{"formula": "amorphous SiO2 with 4.1 OH per nm²", "case": "reaction O-[C5H13O2Si]* + Mo(NtBu)2(NMe2)2 → O-Mo(NtBu)2(NMe2)* + [C5H13O2Si]NMe2 (Mo(NtBu)2(NMe2)2 = bis(tert-butylimido)bis(dimethylamido)molybdenum) at a full inhibitor layer of trimethoxy(propyl)silane (bound by Si(nPr)(OMe)3 + H* → SiC5H13O2* + CH4O; 2.8 per nm²), 1.45 nm² cell, gas at 10 Pa", "xc": "transition-state theory on optB88-vdW//r²SCAN+rVV10", "remark": "not checked against measurements; from a constrained structure, not a true saddle; one patch of a glass that a learned potential made; the final products' energy is unknown; the slab has a lower form; with estimated vibrations", "lg(r_net / s⁻¹) per site, competing pathways excluded, T = 150 °C": -54.5, "lg(r_net / s⁻¹) per site, competing pathways excluded, T = 250 °C": -45.6, "lg(r_net / s⁻¹) per site, competing pathways excluded, T = 350 °C": -39.6}
{"formula": "amorphous Si₃N₄ with 4.3×10¹⁴ cm⁻² NH₂ and 4.3×10¹⁴ cm⁻² NH", "case": "reaction N-H* + Hf(OtBu)4 → N-Hf(OtBu)3* + tBuOH (Hf(OtBu)4 = tetrakis(tert-butoxo)hafnium), 2.33 nm² cell, gas at 10 Pa", "xc": "transition-state theory on rev-vdW-DF2//r²SCAN+rVV10", "remark": "this method missed its lab check on sticking probabilities; its edge-sharing tetrahedra may be unusually reactive; one patch of a glass that a learned potential made; the slab has a lower form", "lg(r_net / s⁻¹) per site, competing pathways excluded, T = 150 °C": 1.0, "lg(r_net / s⁻¹) per site, competing pathways excluded, T = 250 °C": -0.6, "lg(r_net / s⁻¹) per site, competing pathways excluded, T = 350 °C": -1.6, "lg(r_net / s⁻¹) per site, competing pathways excluded, T = 450 °C": -2.3}